Calculated properties

* Ag3In3Te4I4 [P-4, tetragonal]: r2SCAN+rVV10 mass density 5.51 g/cm3, energy relative to competing phases 1 meV atom⁻¹, atomisation energy per atom 2.78 eV atom⁻¹
* Ge2ICl3 [P2_1/m, monoclinic]: r2SCAN+rVV10 mass density 3.70 g/cm3, energy relative to competing phases 37 meV atom⁻¹, atomisation energy per atom 3.01 eV atom⁻¹
* AuBiSbAs5P8 [Pnma]: DFT-LDA atomic volume 23 A^3/atom
* Ge2TeI2 [P-3m1, trigonal]: r2SCAN+rVV10 electron band mass 0.74 m_e
* scandium nitride Sc2N [R-3m, rhombohedral]: r2SCAN meta-GGA ρ_ph(300 K) along the best-conducting direction (r2SCAN) 24.25 μΩ cm, resistivity ratio of the least conductive to the most conductive direction at the r2SCAN level 3.93, electrical resistivity due to phonon scattering at 77 K, calculated with Ziman's formula and the r2SCAN functional 2.05 μΩ cm, phonon-limited (1/ρ)(dρ/dT) at T = 300 K from r2SCAN 0.44 % per K, Drude momentum relaxation time at T = 300 K calculated with r²SCAN 12.1 fs, Drude plasma frequency calculated with r2SCAN 3.54 eV
* strontium lead tin selenide Sr6Pb2SnSe9 [Cm, monoclinic]: HSE06 hybrid DFT calculated energy band gap 2.3 eV
* sodium zinc gallium hydride Na2ZnGaH2 [R3m, rhombohedral]: r2SCAN meta-GGA mass density 3.01 g/cm3, atomisation energy per atom 2.01 eV atom⁻¹, N(E_F) 0.21 per eV per atom
* (HF)2(NF3) [Cm, monoclinic]: BSE on r2SCAN X-ray linear dichroism (XLD) at the nitrogen K edge 17.268 Mb, Bethe-Salpeter exciton binding energy E_b of the first N 1s absorption peak 9.7 eV